{"compound": "CH3OH adsorbed on the Mo(321) surface precovered with 6.3 × 10^14 I atoms/cm²", "system": "simulation cell of 1.11 nm² in the surface plane", "method": "RPBE//rev-vdW-DF2", "remark": "the same calculation in rev-vdW-DF2 missed its lab check on clean surfaces", "binding energy to the surface (negative if bound) [eV]": 0.00, "ΔΔE_ads vs. clean surface (positive = weaker binding) [eV]": 0.46}
{"compound": "SiH2I2/Si-terminated TaSi2(10-12) with an F precoverage of 15.7 nm⁻²", "system": "simulation cell of 1.53 nm² in the surface plane", "method": "RPBE//rev-vdW-DF2", "remark": "the same calculation in rev-vdW-DF2 missed its lab check on clean surfaces; the surface itself rearranges; it may split as it lands; the layer has a lower arrangement that the search missed; the search may have missed a lower arrangement of the layer; may include a further rebuilding of the surface", "binding energy to the surface (negative if bound) [eV]": 0.24}
{"compound": "HCOOH adsorbed on Rh(211) precovered with 1.7 (EtCp) per nm²", "system": "1.78 nm² cell", "method": "optB88-vdW//rev-vdW-DF2", "remark": "the same calculation in rev-vdW-DF2 missed its lab check on clean surfaces", "binding energy to the surface (negative if bound) [eV]": -1.05}
{"compound": "SiHCl3 adsorbate on the clean (110) face of rutile-structured TiO2", "system": "undissociated, 0.87 molecules/nm²", "method": "ωB97M-V//r2SCAN+rVV10", "remark": "not checked against measurements; depends on the slab's thickness; at best metastable, as a reacted form is lower in r2SCAN+rVV10", "ΔE_ads (negative means binding) [eV]": -0.89}
{"compound": "NF3 adsorbed on bare MgO(100)", "system": "coverage 0.71 per nm², intact", "method": "RPBE-D3//r2SCAN+rVV10", "remark": "not checked against measurements; at best metastable, as a reacted form is lower in r2SCAN+rVV10", "ΔE_ads (negative means binding) [eV]": -0.19}
{"compound": "BF3 adsorbate on the clean (110) face of rutile-structured SnO2", "system": "undissociated, 0.78 molecules/nm²", "method": "rev-vdW-DF2//r2SCAN+rVV10", "remark": "not checked against measurements; depends on the slab's thickness; at best metastable, as a reacted form is lower in r2SCAN+rVV10", "ΔE_ads (negative means binding) [eV]": -0.63}
{"compound": "EtOH adsorbed on α-cristobalite SiO2(101) with 4.9 OCH3 per nm²", "system": "coverage 0.61 per nm², intact", "method": "HSE06-D3//r2SCAN+rVV10", "remark": "not checked against measurements; distant slab atoms move, so it may depend on the cell's size", "ΔE_ads (negative means binding) [eV]": -0.45}
{"compound": "SiH2I2(ads) on bare β-phase Si3N4(0001)", "system": "undissociated, 0.67 molecules/nm²", "method": "rev-vdW-DF2//r2SCAN+rVV10", "remark": "not checked against measurements; the surface is metastable, as it has a lower form; at best metastable, as a reacted form is lower in r2SCAN+rVV10", "ΔE_ads (negative means binding) [eV]": -1.39}
{"compound": "Ir(C2H4)2(acac) adsorbate on Ir(111) in the presence of 6.2 pre-adsorbed CH3 per nm²", "system": "1.61 nm² cell, acac: acetylacetonate", "method": "rev-vdW-DF2", "remark": "this method missed its lab check on clean surfaces", "binding energy to the surface (negative if bound) [eV]": -0.72}
{"compound": "SiH3Cl adsorbed on Ni-terminated δ-Ni2Si(100) (axes b < a < c) precovered with 22.9 Ni per nm²", "system": "simulation cell of 1.05 nm² in the surface plane", "method": "rev-vdW-DF2", "remark": "this method missed its lab check on clean surfaces; an adsorbed state may be short-lived; it may split as it lands", "binding energy to the surface (negative if bound) [eV]": -1.84, "ΔΔE_ads vs. clean surface (positive = weaker binding) [eV]": 0.01}
{"compound": "CH3* on Al-terminated Al3Ti(110) precovered with 17.1 Al*/nm²", "system": "simulation cell of 1.4 nm² in the surface plane", "method": "r2SCAN+rVV10//rev-vdW-DF2", "remark": "the same calculation in rev-vdW-DF2 missed its lab check on clean surfaces", "binding energy to the surface (negative if bound) [eV]": -1.84, "ΔΔE_ads vs. clean surface (positive = weaker binding) [eV]": -0.08}
{"compound": "NO/Cl/Si0.5Ge0.5(100)-(2×1) with 1 ML Cl, i.e. one Cl per surface dimer atom", "system": "undissociated, 0.82 molecules/nm²", "method": "HSE06-D3//r2SCAN+rVV10", "remark": "not checked against measurements; the gap nearly closes, so it's sensitive to the cell and method; one random arrangement of the alloy; at best metastable, as a reacted form is lower in r2SCAN+rVV10", "ΔE_ads (negative means binding) [eV]": -0.08}
{"compound": "AlH3(N(CH3)3) adsorbed on Al/Ir-terminated IrAl(110) precovered with 9.8 F per nm²", "system": "simulation cell of 1.02 nm² in the surface plane", "method": "r2SCAN+rVV10//rev-vdW-DF2", "remark": "the same calculation in rev-vdW-DF2 missed its lab check on clean surfaces; the surface itself rearranges; a bond is so stretched that an adsorbate may be little more than its pieces; the layer rearranges into a lower form than its reference; it may split as it lands; the layer has a lower arrangement that the search missed; the search may have missed a lower arrangement of the layer; may include a further rebuilding of the surface", "binding energy to the surface (negative if bound) [eV]": -5.59}
{"compound": "SiH3Cl adsorbate on a tetragonal WSi2(112) slab with Si termination and a pre-existing F adlayer of 16.9 atoms nm⁻²", "system": "simulation cell of 1.24 nm² in the surface plane", "method": "RPBE//rev-vdW-DF2", "remark": "the same calculation in rev-vdW-DF2 missed its lab check on clean surfaces; the surface itself rearranges; the layer has a lower arrangement that the search missed; may include a further rebuilding of the surface", "binding energy to the surface (negative if bound) [eV]": 0.12, "ΔΔE_ads vs. clean surface (positive = weaker binding) [eV]": -0.02}
{"compound": "chd adsorbed on Ru(0001) precovered with 1.3 cod per nm²", "system": "1.59 nm² cell, chd: 1,3-cyclohexadiene, cod: 1,5-cyclooctadiene", "method": "r2SCAN+rVV10//rev-vdW-DF2", "remark": "the same calculation in rev-vdW-DF2 missed its lab check on clean surfaces; an adsorbed state may be short-lived", "binding energy to the surface (negative if bound) [eV]": -2.39}
{"compound": "BF3 on the fluorinated (111) surface of bixbyite Y2O3 carrying 3.1 bridging F atoms per nm²", "system": "undissociated, 0.52 molecules/nm²", "method": "r2SCAN+rVV10", "remark": "not checked against measurements", "ΔE_ads (negative means binding) [eV]": -2.86}
{"compound": "WCl5/AlN(10-10), clean surface", "system": "undissociated, 1.08 molecules/nm²", "method": "rev-vdW-DF2//r2SCAN+rVV10", "remark": "not checked against measurements; at best metastable, as a reacted form is lower in r2SCAN+rVV10", "ΔE_ads (negative means binding) [eV]": -5.28}
{"compound": "AlMe2(OiPr) adsorbed on 4H-SiC(0001), with one H on each top Si atom", "system": "coverage 1.02 per nm², intact", "method": "RPBE-D3//r2SCAN+rVV10", "remark": "not checked against measurements; counts from the monomer, though the vapour can be largely dimers", "ΔE_ads (negative means binding) [eV]": -0.50}
{"compound": "SiBr3Cl adsorbed on Sc/Si-terminated ScSi(010) (axes c < a < b)", "method": "rev-vdW-DF2", "remark": "this method missed its lab check", "binding energy to the surface (negative if bound) [eV]": -3.23, "ΔE_form (ref. HCl(g), SiH4(g), HBr(g), H2(g)) [eV]": -6.26}
{"compound": "CoCp(CO)2 adsorbed on bare TiN(100)", "system": "undissociated, 0.86 molecules/nm²", "method": "r2SCAN+rVV10", "remark": "this method missed its lab check; partly dissociated, with a bond stretched by over 18%", "ΔE_ads (negative means binding) [eV]": -2.20}
{"compound": "Si2H6 on CoSi(100), Co/Si-terminated, precovered with EtCp at 1.9 nm⁻²", "system": "simulation cell of 1.56 nm² in the surface plane", "method": "rev-vdW-DF2", "remark": "this method missed its lab check on clean surfaces; it may split as it lands", "binding energy to the surface (negative if bound) [eV]": -2.39}
{"compound": "clean monoclinic HfO2(001) substrate after MoCl5 adsorption", "system": "undissociated, 0.95 molecules/nm²", "method": "RPBE-D3//r2SCAN+rVV10", "remark": "not checked against measurements; the surface is metastable, as it has a lower form", "ΔE_ads (negative means binding) [eV]": -2.62}
{"compound": "methanol adsorbed on clean Ag(111)", "system": "undissociated, 0.87 molecules/nm²", "method": "vdW-DF2", "remark": "the same calculation in r2SCAN+rVV10 missed its lab check", "ΔE_ads (negative means binding) [eV]": -0.31}
{"compound": "SiCl4* on Si-terminated C54-TiSi2(111) with 1.7 preadsorbed C6H6* per nm²", "system": "simulation cell of 1.82 nm² in the surface plane", "method": "rev-vdW-DF2", "remark": "this method missed its lab check on clean surfaces", "binding energy to the surface (negative if bound) [eV]": -0.51}